When tetragonal RhIrBa2Sb2F2 in P-4m2, tetragonal is calculated with PET-MAD-S 1.6 (machine-learned potential), the formation energy referenced to the P4/nmm phases of BaRhSbF and BaIrSbF is -3.901 meV atom⁻¹.